DFT results

formula  case  functional  remark  standard free energy change ΔG° at 25 °C [kJ/mol]
aqueous conversion of [Ti(C2O4)(OH)3(H2O)]⁻ (distorted octahedral, singlet, ligand bound by 2 carboxyl O) to [TiO(C2O4)(OH)(H2O)]⁻ (square pyramidal, singlet, ligand bound by 2 carboxyl O)  balanced by liquid water; ligand, in any protonation state: oxalate  PBE0-D3(BJ)/SMD//B3LYP-D4 with no outer waters  not checked against measurements  9.3
the aqueous conversion of [MoO2(H2PO4)2(OH)(H2O)]⁻ (distorted octahedral, singlet, ligand bound by 2 phosphoryl O, protonated at phosphoryl O ×4) to [MoO2(HPO4)(H2PO4)(H2O)]⁻ (octahedral, singlet, ligand bound by 3 phosphoryl O, protonated at phosphoryl O ×3)  balanced by liquid water; ligand, in any protonation state: phosphate  LC-ωPBE-D3(BJ)/SMD//B3LYP-D4 with no outer waters  not checked against measurements  -3.4
aqueous conversion of [In(C6H5O7)(OH)(H2O)2]⁻ (distorted octahedral, singlet, ligand bound by 1 alcohol OH and 2 carboxyl O, protonated at coordinated alcohol O) to [In(C6H5O7)(OH)(H2O)]⁻ (trigonal bipyramidal, singlet, ligand bound by 1 alcohol O and 2 carboxyl O, protonated at carboxyl O)  balanced by liquid water; ligand, in any protonation state: citrate  r2SCAN-D4/SMD//B3LYP-D4 with no outer waters  not checked against measurements  17.0
aqueous conversion of [Cu(C5H7O2)(H2O)] (distorted T-shaped, singlet, ligand bound by 2 carbonyl O) to [Cu(C5H7O2)(H2O)2] (tetrahedral, singlet, ligand bound by 2 carbonyl O)  balanced by liquid water; ligand, in any protonation state: acetylacetonate  ωB97M-V/SMD//B3LYP-D4 with no outer waters  not checked against measurements  12.8
transformation of the singlet [InF<sub>4</sub>(H<sub>2</sub>O)<sub>2</sub>]⁻ octahedron into the singlet [InF<sub>4</sub>(H<sub>2</sub>O)]⁻ trigonal bipyramid with water as solvent  water in the balanced reaction taken as liquid  PBE0-D3(BJ)/SMD//B3LYP-D4 with no outer waters  not checked against measurements  4.6
aqueous conversion of [TiO(NH3)(H2O)4]²⁺ (octahedral, singlet) to [TiO(NH3)(H2O)5]²⁺ (pentagonal bipyramidal, singlet)  water in the balanced reaction taken as liquid  ωB97M-V/SMD//B3LYP-D4 with 12 explicit outer waters and a learned potential's vibrations  not checked against measurements; unsure by about 10 kJ/mol  34.0
aqueous conversion of [Ce(H3SiO4)(OH)(H2O)6]⁺ (dodecahedral, doublet, ligand bound by 1 O, protonated at O ×3) to [Ce(H3SiO4)(OH)(H2O)6]⁺ (square antiprismatic, doublet, ligand bound by 1 O, protonated at O ×3)  ligand, in any protonation state: silicate  ωB97M-V/SMD//B3LYP-D4 with 12 explicit outer waters and a learned potential's vibrations  not checked against measurements; unsure by about 10 kJ/mol  14.0
aqueous conversion of [WO2Cl2(OH)(H2O)]⁻ (distorted octahedral, singlet) to [WO2Cl2(OH)]⁻ (square pyramidal, singlet)  water in the balanced reaction taken as liquid  PBE0-D3(BJ)/SMD//B3LYP-D4 with no outer waters  not checked against measurements  1.1